Calculations on CoNi2Si2Ti (P21/m) with PBEsol yield a lowest ω_opt(Γ) (< 0 if imaginary) of 127.3 cm^-1.
Calculations on AsLaNiRhSn (P4/nmm) with PBEsol yield a lowest ω_opt(Γ) (< 0 if imaginary) of -46.86 cm^-1.
Calculations on Co3PtNi2 (C2/m) with EAM (force field) yield a lowest ω_opt(Γ) (< 0 if imaginary) of 91.89 cm^-1.
Calculations on AlCoTi (P-62m) with PBEsol yield a lowest ω_opt(Γ) (< 0 if imaginary) of 146.7 cm^-1.
Calculations on Co3Ag2Cu2 (I4mm) with EAM (force field) yield a lowest ω_opt(Γ) (< 0 if imaginary) of 60.85 cm^-1.
Calculations on Ca2O6PbSn (P21/c) with SevenNet-0+D3(BJ) (machine-learned potential) yield a lowest ω_opt(Γ) (< 0 if imaginary) of 64.34 cm^-1.
With MACE-MPA-0 (machine-learned potential), we obtain for As2AuLaZn (P3m1) a lowest ω_opt(Γ) (< 0 if imaginary) of 46.47 cm^-1.
Calculations on CuPt2Si2Sr (P-3m1) with MACE-MPA-0 (machine-learned potential) yield a lowest ω_opt(Γ) (< 0 if imaginary) of 59.53 cm^-1.
Calculations on Ga2O6Sr3 (I4/mmm) with PBEsol yield a lowest ω_opt(Γ) (< 0 if imaginary) of 84.53 cm^-1, a mean electronic dielectric constant ε∞ of 4.211 and a n_avg (long-wavelength limit, mean over directions) of 2.052.
With PET-OMat-S (machine-learned potential), we obtain for W2Co3Pt4 (C2/m) a lowest ω_opt(Γ) (< 0 if imaginary) of 76.72 cm^-1.
Calculations on Zr2Ti2N3 (C2/m) with PBEsol yield a lowest ω_opt(Γ) (< 0 if imaginary) of 169.7 cm^-1.
Calculations on Ba2Sr7 (P-3m1) with PBEsol yield a lowest ω_opt(Γ) (< 0 if imaginary) of 35.17 cm^-1.
With SevenNet-0 (machine-learned potential), we obtain for CoHfMnNb (F-43m) a lowest ω_opt(Γ) (< 0 if imaginary) of 91.81 cm^-1.
Calculations on Br2CuLi4N (Immm) with PET-OMAD-S (machine-learned potential) yield a lowest ω_opt(Γ) (< 0 if imaginary) of 77.28 cm^-1.
Calculations on Ag2IrY3 (P-3m1) with PET-OMat-S (machine-learned potential) yield a lowest ω_opt(Γ) (< 0 if imaginary) of 57.09 cm^-1.
Calculations on BaCuMg (P4/nmm) with PET-OMat-S (machine-learned potential) yield a lowest ω_opt(Γ) (< 0 if imaginary) of 44.09 cm^-1.
Calculations on CuNbO3 (P-1) with PBEsol yield a lowest ω_opt(Γ) (< 0 if imaginary) of 78.65 cm^-1.
With r²SCAN, we obtain for CoPt8 (I4/mmm) a lowest ω_opt(Γ) (< 0 if imaginary) of 92.63 cm^-1.
With PBEsol, we obtain for Cu8Ti (I4/mmm) a lowest ω_opt(Γ) (< 0 if imaginary) of 139.2 cm^-1.
With PBEsol, we obtain for Ni2RhTe6 (P-31m) a lowest ω_opt(Γ) (< 0 if imaginary) of 81.39 cm^-1.
With SevenNet-l3i5 (machine-learned potential), we obtain for LaMg2Zn4 (I4/mmm) a lowest ω_opt(Γ) (< 0 if imaginary) of 39.10 cm^-1.
Calculations on MgNiSc (P-62m) with optPBE-vdW yield a lowest ω_opt(Γ) (< 0 if imaginary) of 97.83 cm^-1.
Calculations on In3Al2NP4 (Cm) with PBEsol yield a lowest ω_opt(Γ) (< 0 if imaginary) of 58.87 cm^-1.
With PET-OMat-S (machine-learned potential), we obtain for MgLaNi2Ga2 (P-3m1) a lowest ω_opt(Γ) (< 0 if imaginary) of 81.78 cm^-1.